DFT results

- Co4Hf3V [Im-3m]: DFT-r2SCAN energy of formation -0.33 eV per atom
- YAuSi [P-62m]: DFT-PBEsol energy of formation -0.88 eV per atom
- Rh3CuAl4 [P4/mmm]: LAK density of states within about 0.2 eV of the Fermi level 0.222 states/eV per atom
- Sn3CSi [R3m]: HSEsol density of states within about 0.2 eV of the Fermi level 0.169 states/eV per atom
- ordered Cd0.8Zn0.2Se0.4Te0.6 [R3m]: DFT-PBEsol (remark: without LO-TO splitting) top optical phonon 215 cm⁻¹
- Al3N2As [P3m1]: vdW-DF3-opt2 density of states within about 0.4 eV of the Fermi level 0.142 states/eV per atom
- ordered Sn0.6Ge0.4S2 [P-3m1]: SOGGA (remark: doubtful: it includes the strain energy of another functional's geometry) energy of formation -0.34 eV per atom
- Fr2KLuI6 [Fm-3m]: DFT (LDA) shear modulus (Hill average) 5.38 GPa, Young's modulus (Hill average) 14.55 GPa, elastic constant C11 40.18 GPa, elastic constant C12 4.69 GPa, elastic constant C44 1.69 GPa
- Mg2Si2AsP3 [C2]: DFT-PBEsol energy of formation -0.38 eV per atom
- Re3N [P-6m2]: r²SCAN+SOC energy of formation -0.07 eV per atom
- Mn3CoRu5Bi3 [Imm2]: DFT-HSE06 volume 15.7 Å³ per atom
- Y2ScInN4 [Pmmm]: DFT-HSE06 calculated band gap 1.75 eV
- Zr4Ag3AuZn4 [Imm2]: DFT-PBEsol density of states within about 0.4 eV of the Fermi level 0.532 states/eV per atom, shear modulus (Hill average) 50.10 GPa, Young's modulus (Hill average) 132.3 GPa, highest zone-centre vibration of the computed cell 233.7 cm⁻¹, energy of mixing from ZrAgZn and ZrAuZn in the P-6m2 structure -1.056 meV/atom, Poisson's ratio (Hill average) 0.321
- V4AlC2P [P-6m2]: DFT-PBEsol resistivity at 300 K 15.7 μΩ cm
- MnZn3Te4 [P-42m], +1.6% biaxial strain in the (110) plane, other dimensions held: revM11 largest spin moment on one atom 4.552 μB
- BTe [R-3m]: PET-OMat-S+D3(BJ) (machine-learned potential) volume 20.3 Å³ per atom
- ordered Na0.5Cs0.5SrCl3 [R3]: PET-OMAD-S (machine-learned potential) volume 32.2 Å³ per atom
- HgO [P3221], +2.4% uniaxial strain along [0001], other dimensions held: B3PW91 calculated band gap 3.07 eV [experiment: unstrained HgO (montroydite, Pnma): band gap = 1.9 eV]
- BaSn2O3 [C2/c], [001]–[010] shear strain: +1.5%: DFT-PBEsol energy relative to the unstrained cell 0.262 meV/atom, shear stress 0.286 GPa
- ordered Mg0.5Zn0.5Te [R3m]: MACE-MPA-0 (machine-learned potential) energy of formation -0.69 eV per atom
- Ba2CoZnN [P4/mmm]: DFT (LDA) volume 22.0 Å³ per atom
- Rb4Li2BiSb [Amm2]: DFT-PBEsol (remark: doubtful) hole mass (harmonic mean over directions) 2.836 m_e
- CaSc2O4 [Cmcm]: DFT-PBEsol energy of formation -3.47 eV per atom
- Ag2ZnSnS2Se2 [Fmm2]: r²SCAN+rVV10 (remark: doubtful: the gap is so narrow that the bands may be inverted) hole mass (harmonic mean over directions) 0.141 m_e
- Sc4SnN2Se [P-6m2]: MACE-MPA-0 (machine-learned potential) lowest optical phonon at the zone centre (negative if imaginary) 69.60 cm⁻¹
- Mo2RhPt [P4/mmm]: PET-OMAD-S (machine-learned potential) (remark: without LO-TO splitting) top optical phonon 201 cm⁻¹
- ordered Hf1.5Ti0.5Pd [P4mm], -2.4% (001) biaxial strain: DFT-r2SCAN lattice constant a 3.145 Å, lattice constant c 11.10 Å, density 12.04 g/cm³, mean distance to the nearest neighbour 2.830 Å, shortest distance from Hf to its first shell of neighbours 2.872 Å, longest distance from Hf to its first shell of neighbours 3.669 Å
- CsRbTeF6 [P3], +1% (0001) biaxial strain: DFT-r2SCAN static permittivity 8.4
- Ni4CdSb [C2/m]: MACE-MPA-0 (machine-learned potential) energy of formation 0.03 eV per atom
- Sn2PtSSe5 [P3m1], under 4 GPa pressure: rVV10 (remark: without LO-TO splitting) top optical phonon 285 cm⁻¹
- La2AgGa3 [P3m1], under 1.5 GPa pressure: DFT-r2SCAN lattice constant a 4.570 Å, lattice constant c 7.796 Å, density 7.006 g/cm³, mean distance to the nearest neighbour 2.839 Å, mean distance from the Ga site to its first shell of neighbours 3.028 Å
- GaB4P4Sb [I-4]: DFT-PBEsol bulk modulus 134 GPa